{"compound": "aqueous cleavage of the Si-H bond of Si-H at a corner of a ten-atom cage cut from silicon and capped with H, as on a (111) face (a cluster model of silicon) by HF2⁻", "system": "3 further explicit waters, etchant at 1 mol/L, associative path", "method": "r²SCAN-D4/SMD//B3LYP-D4", "remark": "this method missed its lab check", "Gibbs free energy barrier at 25 °C (largest rise from the reactants or any preceding minimum) [kJ mol⁻¹]": 107.8, "log10 of the Eyring rate constant per bond (s⁻¹) at 25 °C and 1 M etchant": -6.1}
{"compound": "the aqueous cleavage of the Si-O bond of Si(OH)2-O in the ring Si(OH)2O(SiH2O)3 (a cluster model of SiO2) by water (helped by H3PO4)", "system": "3 further explicit waters, etchant at 1 mol/L, an alternative to the lowest path found, associative path", "method": "LC-ωPBE-D3(BJ)/SMD//B3LYP-D4", "remark": "this method missed its lab check", "Gibbs free energy barrier at 25 °C (largest rise from the reactants or any preceding minimum) [kJ mol⁻¹]": 87.6}
{"compound": "aqueous etch step in which H2O cleaves the Si-Si bond of SiH2(OH)-Si(SiH3)(GeH3)2 (cluster model of SiGe)", "system": "3 further explicit waters, in pure water, a second alternative to the lowest path found, associative path", "method": "ωB97M-V/SMD//B3LYP-D4", "remark": "this method missed its lab check; the vibrations don't confirm a saddle", "Gibbs free energy barrier at 25 °C (largest rise from the reactants or any preceding minimum) [kJ mol⁻¹]": 89.1}
{"compound": "aqueous cleavage of the Ge-S bond of Ge(OH)3-SGeH3 (a cluster model of sulfur-passivated germanium) by H3PO4", "system": "3 further explicit waters, etchant at 1 mol/L, a second alternative to the lowest path found, associative path", "method": "r²SCAN-D4/SMD//B3LYP-D4", "remark": "this method missed its lab check", "Gibbs free energy barrier at 25 °C (largest rise from the reactants or any preceding minimum) [kJ mol⁻¹]": 83.7}
{"compound": "aqueous cleavage of the Si-H bond of Si(SiH3)(CH3)(OH)-H (a cluster model of silicon with carbon) by HF", "system": "3 further explicit waters, etchant at 1 mol/L, associative path", "method": "LC-ωPBE-D3(BJ)/SMD//B3LYP-D4", "remark": "this method missed its lab check", "Gibbs free energy barrier at 25 °C (largest rise from the reactants or any preceding minimum) [kJ mol⁻¹]": 74.5, "log10 of the Eyring rate constant per bond (s⁻¹) at 25 °C and 1 M etchant": -0.3}
{"compound": "Ge–Si bond cleavage in GeH(SiH3)(OH)-SiH3 (a cluster model of SiGe) by OH⁻ in aqueous solution", "system": "3 further explicit waters, etchant at 1 mol/L, associative path", "method": "PBE0-D3(BJ)/SMD//B3LYP-D4", "remark": "this method missed its lab check; ωB97M-V's barriers for Ge and SiGe are far above those from measured etch rates", "Gibbs free energy barrier at 25 °C (largest rise from the reactants or any preceding minimum) [kJ mol⁻¹]": 84.0, "log10 of the Eyring rate constant per bond (s⁻¹) at 25 °C and 1 M etchant": -1.9}
{"compound": "the aqueous cleavage of the Si-C bond of Si(OSiH3)3-CH3 (a cluster model of a low-k organosilicate) by NH2O⁻", "system": "3 further explicit waters, etchant at 1 mol/L, associative path", "method": "ωB97M-V/C-PCM//B3LYP-D4", "remark": "this method missed its lab check; B3LYP-D4 and ωB97M-V disagree, so the saddle may be misplaced", "Gibbs free energy barrier at 25 °C (largest rise from the reactants or any preceding minimum) [kJ mol⁻¹]": 122.1, "log10 of the Eyring rate constant per bond (s⁻¹) at 25 °C and 1 M etchant": -8.6}
{"compound": "HF-assisted hydrolysis of the Si–F bond in Si(OSiH3)3–F (a cluster model of fluorinated SiO2) in aqueous solution", "system": "3 further explicit waters, etchant at 1 mol/L, associative path", "method": "ωB97M-V/C-PCM//B3LYP-D4", "remark": "this method missed its lab check", "Gibbs free energy barrier at 25 °C (largest rise from the reactants or any preceding minimum) [kJ mol⁻¹]": 94.4, "log10 of the Eyring rate constant per bond (s⁻¹) at 25 °C and 1 M etchant": -3.7}
{"compound": "the aqueous oxidation of the Si-As bond of Si(OH)3-AsH2 (a cluster model of arsenic-doped silicon) by peracetic acid", "system": "3 further explicit waters, etchant at 1 mol/L, multistep oxidation", "method": "PBE0-D3(BJ)/SMD//B3LYP-D4", "remark": "this method missed its lab check; B3LYP-D4 and ωB97M-V disagree, so the saddle may be misplaced", "Gibbs free energy barrier at 25 °C (largest rise from the reactants or any preceding minimum) [kJ mol⁻¹]": 66.4, "log10 of the Eyring rate constant per bond (s⁻¹) at 25 °C and 1 M etchant": 1.2}
{"compound": "Si-N bond-breaking reaction in wet etching of silicon nitride (modeled as a Si(NHSiH3)2(OH)-NHSiH3 cluster) by aqueous HF2⁻ with NH4⁺", "system": "3 further explicit waters, etchant at 1 mol/L, its parts already together, associative path", "method": "ωB97M-V/C-PCM//B3LYP-D4", "remark": "this method missed its lab check; ωB97M-V's Si-N barriers are far below those from measured etch rates", "Gibbs free energy barrier at 25 °C (largest rise from the reactants or any preceding minimum) [kJ mol⁻¹]": 65.2, "log10 of the pseudo-first-order Eyring rate constant per bond in s⁻¹ at 25 °C and 1 mol/L preassociated etchant": 1.4}
{"compound": "the aqueous cleavage of the Si-Br bond of SiH(SiH3)2-Br (a cluster model of silicon after a halogen's etch) by water", "system": "3 further explicit waters, in pure water, associative path", "method": "PBE0-D3(BJ)/SMD//B3LYP-D4", "remark": "this method missed its lab check; rough, as its top isn't a saddle", "Gibbs free energy barrier at 25 °C (largest rise from the reactants or any preceding minimum) [kJ mol⁻¹]": 23.3, "base-10 logarithm of the per-bond Eyring rate (s⁻¹) in neat water at 25 °C": 8.7}
{"compound": "H3O⁺-mediated Si–O bond hydrolysis in Si(OSiH3)(OH)2–OSiH3 (SiO2 cluster model) in aqueous solution", "system": "3 further explicit waters, etchant at 1 mol/L, a second alternative to the lowest path found, associative path", "method": "ωB97M-V/SMD//B3LYP-D4", "remark": "this method missed its lab check; probably too high, as the hydronium must stay beside the bond", "Gibbs free energy barrier at 25 °C (largest rise from the reactants or any preceding minimum) [kJ mol⁻¹]": 96.3}
{"compound": "the aqueous cleavage of the B-F bond of [B(OH)F2-F]⁻ by acid hydrolysis with H3O⁺", "system": "3 further explicit waters, etchant at 1 mol/L, dissociative path", "method": "LC-ωPBE-D3(BJ)/SMD//B3LYP-D4", "remark": "this method missed its lab check; rough, as its top isn't a saddle", "Gibbs free energy barrier at 25 °C (largest rise from the reactants or any preceding minimum) [kJ mol⁻¹]": 82.6, "log10 of the Eyring rate constant per bond (s⁻¹) at 25 °C and 1 M etchant": -1.7}
{"compound": "aqueous cleavage of the Si-O bond of Si(OH)3-OCH3 (a cluster model of deposited SiO2) by acid hydrolysis with H3O⁺", "system": "3 further explicit waters, etchant at 1 mol/L, associative path", "method": "ωB97M-V/SMD//B3LYP-D4", "remark": "this method missed its lab check; probably too high, as the hydronium must stay beside the bond", "Gibbs free energy barrier at 25 °C (largest rise from the reactants or any preceding minimum) [kJ mol⁻¹]": 67.1, "log10 of the Eyring rate constant per bond (s⁻¹) at 25 °C and 1 M etchant": 1.0, "dilute-limit log k at 25 °C (k = second-order Eyring rate constant per bond in M⁻¹ s⁻¹)": 1.0}
{"compound": "aqueous cleavage of the Si-Cl bond of Si(OSiH3)2(OH)-Cl (a cluster model of SiO2 with leftover Cl) by HF", "system": "3 further explicit waters, etchant at 1 mol/L, associative path", "method": "LC-ωPBE-D3(BJ)/SMD//B3LYP-D4", "remark": "this method missed its lab check", "Gibbs free energy barrier at 25 °C (largest rise from the reactants or any preceding minimum) [kJ mol⁻¹]": 48.4, "log10 of the Eyring rate constant per bond (s⁻¹) at 25 °C and 1 M etchant": 4.3}
{"compound": "HF2⁻ attack on Si(OH)3-OH in aqueous solution with Si–O bond cleavage", "system": "no further explicit waters, etchant at 1 mol/L, associative path", "method": "DLPNO-CCSD(T)/CBS//B3LYP-D4 plus ωB97M-V/SMD solvation", "remark": "this method missed its lab check; with so few waters the separated reactants lie too high, so the etchant seems too reactive", "Gibbs free energy barrier at 25 °C (largest rise from the reactants or any preceding minimum) [kJ mol⁻¹]": 35.5, "log10 of the Eyring rate constant per bond (s⁻¹) at 25 °C and 1 M etchant": 6.6}
{"compound": "aqueous oxidation of the Ge-Ge bond of GeH2(GeH3)-GeH3 (a cluster model of germanium) by H2O2 with NH3", "system": "3 further explicit waters, etchant at 1 mol/L, its parts already together, one-step oxidation", "method": "ωB97M-V/C-PCM//B3LYP-D4", "remark": "this method missed its lab check; probably too high, as this functional overestimates saddles with a long O-O bond; ωB97M-V's barriers for Ge and SiGe are far above those from measured etch rates", "Gibbs free energy barrier at 25 °C (largest rise from the reactants or any preceding minimum) [kJ mol⁻¹]": 151.3, "log10 of the pseudo-first-order Eyring rate constant per bond in s⁻¹ at 25 °C and 1 mol/L preassociated etchant": -13.7}
{"compound": "the aqueous cleavage of the Si-N bond of Si(OH)3-NHSiH3 (a cluster model of silicon nitride) by water", "system": "3 further explicit waters, in pure water, associative path", "method": "PBE0-D3(BJ)/SMD//B3LYP-D4", "remark": "this method missed its lab check; ωB97M-V's Si-N barriers are far below those from measured etch rates", "Gibbs free energy barrier at 25 °C (largest rise from the reactants or any preceding minimum) [kJ mol⁻¹]": 83.7, "base-10 logarithm of the per-bond Eyring rate (s⁻¹) in neat water at 25 °C": -1.9}
{"compound": "aqueous cleavage of the Si-O bond of Si(OSi(OH)3)2(OH)-OSi(OH)3 (a cluster model of SiO2) by HF with H3O⁺", "system": "3 further explicit waters, etchant at 1 mol/L, its parts already together, associative path", "method": "LC-ωPBE-D3(BJ)/SMD//B3LYP-D4", "remark": "this method missed its lab check", "Gibbs free energy barrier at 25 °C (largest rise from the reactants or any preceding minimum) [kJ mol⁻¹]": 68.7, "log10 of the pseudo-first-order Eyring rate constant per bond in s⁻¹ at 25 °C and 1 mol/L preassociated etchant": 0.8}
{"compound": "the aqueous cleavage of the B-N bond of B(NH2)(OH)-NHB(NH2)2 (a cluster model of boron nitride) by acid hydrolysis with H3O⁺", "system": "3 further explicit waters, etchant at 1 mol/L, an alternative to the lowest path found, associative path", "method": "ωB97M-V/SMD//B3LYP-D4", "remark": "this method missed its lab check", "Gibbs free energy barrier at 25 °C (largest rise from the reactants or any preceding minimum) [kJ mol⁻¹]": 47.4}
{"compound": "hydrolytic scission of the Si–N linkage of Si(NHSiH3)2(OH)-NHSiH3, a molecular model of silicon nitride, facilitated by 1,2-diaminoethane in aqueous medium", "system": "3 further explicit waters, etchant at 1 mol/L, associative path", "method": "LC-ωPBE-D3(BJ)/SMD//B3LYP-D4", "remark": "this method missed its lab check; ωB97M-V's Si-N barriers are far below those from measured etch rates", "Gibbs free energy barrier at 25 °C (largest rise from the reactants or any preceding minimum) [kJ mol⁻¹]": 65.3, "log10 of the Eyring rate constant per bond (s⁻¹) at 25 °C and 1 M etchant": 1.3}
{"compound": "aqueous cleavage of the B-O bond of B(OH)2-OSi(OH)3 (a cluster model of borosilicate glass) by acetic acid", "system": "3 further explicit waters, etchant at 1 mol/L, associative path", "method": "ωB97M-V/C-PCM//B3LYP-D4", "remark": "this method missed its lab check", "Gibbs free energy barrier at 25 °C (largest rise from the reactants or any preceding minimum) [kJ mol⁻¹]": 66.7, "log10 of the Eyring rate constant per bond (s⁻¹) at 25 °C and 1 M etchant": 1.1}
{"compound": "aqueous cleavage of the Si-O bond of Si(CH2NH2)(OH)2-OSiH3 (a cluster model of a low-k film or a silane's monolayer) by HF2⁻", "system": "3 further explicit waters, etchant at 1 mol/L, associative path", "method": "PBE0-D3(BJ)/SMD//B3LYP-D4", "remark": "this method missed its lab check", "Gibbs free energy barrier at 25 °C (largest rise from the reactants or any preceding minimum) [kJ mol⁻¹]": 46.3, "log10 of the Eyring rate constant per bond (s⁻¹) at 25 °C and 1 M etchant": 4.7}
{"compound": "Si-Si bond cleavage in Si(OH)3-SiH3 (a cluster model of silicon) by HF in aqueous solution", "system": "6 further explicit waters, etchant at 1 mol/L, associative path", "method": "PBE0-D3(BJ)/SMD//B3LYP-D4", "remark": "this method missed its lab check", "Gibbs free energy barrier at 25 °C (largest rise from the reactants or any preceding minimum) [kJ mol⁻¹]": 74.5, "log10 of the Eyring rate constant per bond (s⁻¹) at 25 °C and 1 M etchant": -0.3}
{"compound": "aqueous SiF3-SnH3 + HF reaction (Si–Sn cleavage, SiGeSn cluster model)", "system": "3 further explicit waters, etchant at 1 mol/L, an alternative to the lowest path found, associative path", "method": "r²SCAN-D4/SMD//B3LYP-D4", "remark": "this method missed its lab check", "Gibbs free energy barrier at 25 °C (largest rise from the reactants or any preceding minimum) [kJ mol⁻¹]": 43.7}
{"compound": "aqueous cleavage of the Si-O bond of SiF-O at a corner of the cage Si4O6, whose other corners bear H (a cluster model of SiO2) by HF with H3O⁺", "system": "3 further explicit waters, etchant at 1 mol/L, its parts already together, associative path", "method": "PBE0-D3(BJ)/SMD//B3LYP-D4", "remark": "this method missed its lab check", "Gibbs free energy barrier at 25 °C (largest rise from the reactants or any preceding minimum) [kJ mol⁻¹]": 49.2, "log10 of the pseudo-first-order Eyring rate constant per bond in s⁻¹ at 25 °C and 1 mol/L preassociated etchant": 4.2}
{"compound": "Si–H bond cleavage in SiH3-H by OH⁻ in aqueous solution", "system": "3 further explicit waters, etchant at 1 mol/L, associative path", "method": "r²SCAN-D4/SMD//B3LYP-D4", "remark": "this method missed its lab check", "Gibbs free energy barrier at 25 °C (largest rise from the reactants or any preceding minimum) [kJ mol⁻¹]": 60.7, "log10 of the Eyring rate constant per bond (s⁻¹) at 25 °C and 1 M etchant": 2.2}
{"compound": "aqueous SiH(SiH3)2-GeH3 + HF reaction (Si–Ge cleavage, SiGe cluster model)", "system": "3 further explicit waters, etchant at 1 mol/L, associative path", "method": "r²SCAN-D4/SMD//B3LYP-D4", "remark": "this method missed its lab check; ωB97M-V's barriers for Ge and SiGe are far above those from measured etch rates", "Gibbs free energy barrier at 25 °C (largest rise from the reactants or any preceding minimum) [kJ mol⁻¹]": 105.8, "log10 of the Eyring rate constant per bond (s⁻¹) at 25 °C and 1 M etchant": -5.7}
{"compound": "aqueous cleavage of the Si-C bond of SiF-CH2 at a corner of the cage Si4(CH2)6, whose other corners bear H (a cluster model of SiC) by acid hydrolysis with H3O⁺", "system": "3 further explicit waters, etchant at 1 mol/L, direct path with no adduct", "method": "PBE0-D3(BJ)/SMD//B3LYP-D4", "remark": "this method missed its lab check; probably too high, as the hydronium must stay beside the bond", "Gibbs free energy barrier at 25 °C (largest rise from the reactants or any preceding minimum) [kJ mol⁻¹]": 187.9, "log10 of the Eyring rate constant per bond (s⁻¹) at 25 °C and 1 M etchant": -20.1}
{"compound": "reaction of HF2⁻(aq) with the low-k SiOCH model cluster Si(OH)F2-CH3 that cleaves the Si–C bond", "system": "3 further explicit waters, etchant at 1 mol/L, an alternative to the lowest path found, associative path", "method": "DLPNO-CCSD(T)/CBS//B3LYP-D4 plus ωB97M-V/SMD solvation", "remark": "this method missed its lab check", "Gibbs free energy barrier at 25 °C (largest rise from the reactants or any preceding minimum) [kJ mol⁻¹]": 144.8}
{"compound": "the aqueous cleavage of the Ge-Te bond of GeH2(OH)-TeGeH3 (a cluster model of GeTe) by acid hydrolysis with H3O⁺", "system": "3 further explicit waters, etchant at 1 mol/L, an alternative to the lowest path found, associative path", "method": "r²SCAN-D4/SMD//B3LYP-D4", "remark": "this method missed its lab check; probably too high, as the hydronium must stay beside the bond", "Gibbs free energy barrier at 25 °C (largest rise from the reactants or any preceding minimum) [kJ mol⁻¹]": 105.0}
{"compound": "aqueous reaction of HF with Si(NHSiH3)(NH2)2–NHSiH3 (a molecular model of silicon nitride) to cleave the Si–N linkage", "system": "3 further explicit waters, etchant at 1 mol/L, an alternative to the lowest path found, associative path", "method": "r²SCAN-D4/SMD//B3LYP-D4", "remark": "this method missed its lab check; ωB97M-V's Si-N barriers are far below those from measured etch rates", "Gibbs free energy barrier at 25 °C (largest rise from the reactants or any preceding minimum) [kJ mol⁻¹]": 58.1}